Calculations on Pt₂TaAl (P4/mmm, #123) with r2SCAN meta-GGA yield a formation energy of -0.84 eV/atom.
With r2SCAN meta-GGA, we obtain for Pd₅Se₈ (F4̄3m, #216) an elastic constant (C11) of 75.0 GPa, an elastic constant (C12) of 56.3 GPa and an elastic constant (C44) of 18.6 GPa.
Calculations on CeSc3Ru3 (R3m) with r2SCAN meta-GGA yield a permittivity at 633 nm (ε1) of 9.4 and a permittivity at 633 nm (ε2) of 28.
Calculations on SmAsTe (Pnma, #62) with HSE06 hybrid DFT (remark: 4f levels left out) yield a theoretical least direct gap of 0.52 eV, a theoretical band gap with spin-orbit coupling of 0.44 eV and a theoretical least direct gap with spin-orbit coupling of 0.48 eV.